Computed values

HSE06 run on ordered Sc1.5In0.5N (P63/mmc) (remark: doubtful) finished: electronic DOS in a window of about ±0.4 eV centered on the Fermi energy = 0.278 states/eV per atom
r2SCAN run on ZnRh9W2 (P4/mmm), Pd_Rh (site 4 of 4), dopant: Pd, 11.1% finished: electronic DOS in a window of about ±0.4 eV centered on the Fermi energy = 0.722 states/eV per atom
PBEsol run on Mo3Mg2O8 (P63mc), Ga_Mo, 1-in-6 replacement (remark: doubtful: a label or description may not fit the structure that was computed) finished: electronic DOS in a window of about ±0.4 eV centered on the Fermi energy = 0.136 states/eV per atom
r2SCAN run on Ga7Au2Ca3 (C2/m), Y_Ca (16-fold site), 1-in-9 replacement finished: electronic DOS in a window of about ±0.4 eV centered on the Fermi energy = 0.331 states/eV per atom
PBEsol run on Zr2BiAs (P63/mmc), Mg substituting for Bi, 1 in 8 finished: electronic DOS in a window of about ±0.4 eV centered on the Fermi energy = 0.437 states/eV per atom
HSE06 run on AlB2-type vanadium diboride (P6/mmm), La_V, 1-in-8 replacement finished: electronic DOS in a window of about ±0.4 eV centered on the Fermi energy = 0.317 states/eV per atom
r2SCAN run on AlCr8Ta2Hf (P3m1), Zr_Ta (next to 12 Cr, 3 Hf and 1 Ta), 1-in-6 replacement finished: electronic DOS in a window of about ±0.4 eV centered on the Fermi energy = 0.739 states/eV per atom
HSE06 run on ordered Ca2Pt4Al2.5Ga0.5Si (C2), small pair separation finished: electronic DOS in a window of about ±0.4 eV centered on the Fermi energy = 0.375 states/eV per atom
optB88-vdW run on ordered Sr0.375Ca0.625 (Cmmm) finished: electronic DOS in a window of about ±0.4 eV centered on the Fermi energy = 1.328 states/eV per atom
r²SCAN+SOC run on NbHf3C4 (Cmmm) finished: electronic DOS in a window of about ±0.4 eV centered on the Fermi energy = 0.213 states/eV per atom
HSE06 run on ScTiCu4Al2 (P4/mmm) finished: electronic DOS in a window of about ±0.4 eV centered on the Fermi energy = 0.230 states/eV per atom
PBEsol run on Ge5Si2C (Pm) finished: electronic DOS in a window of about ±0.4 eV centered on the Fermi energy = 0.132 states/eV per atom